Mg3CaO4 (Cmmm) by HSE06 -> calculated energy gap 5.78 eV